First-principles data

At the r2SCAN meta-GGA level, BiOBr [Pnma] (remark: without LO-TO splitting) shows a top optical phonon of 497 cm⁻¹.
According to GGA-PBEsol, a 2D form of As2Se3 (remark: without LO-TO splitting) has a top optical phonon of 290 cm⁻¹.
According to GGA-PBEsol, ordered Ga0.5Sc0.5N [P3m1] (remark: without LO-TO splitting) has a top optical phonon of 618 cm⁻¹.
At the LDA+U level, Cu2InAlO4 [P-3m1] (remark: without LO-TO splitting) shows a top optical phonon of 773 cm⁻¹.
At the GGA-PBEsol level, In2AlN3 [Imm2] (-3.6% uniaxial deformation along [001], cell otherwise fixed) (remark: without LO-TO splitting) shows a top optical phonon of 707 cm⁻¹.
At the GGA-PBEsol level, CdHgBe2S4 [P3m1] (-0.75% uniaxial strain along [0001]) (remark: without LO-TO splitting) shows a top optical phonon of 618 cm⁻¹.
At the MACE-MPA-0+D3(BJ) (machine-learned potential) level, ordered Sn0.2Si0.8C [I-4m2] (remark: without LO-TO splitting) shows a top optical phonon of 839 cm⁻¹.
According to PET-OMat-S (machine-learned potential), NiCdPb8 [C222] (remark: without LO-TO splitting) has a top optical phonon of 141 cm⁻¹.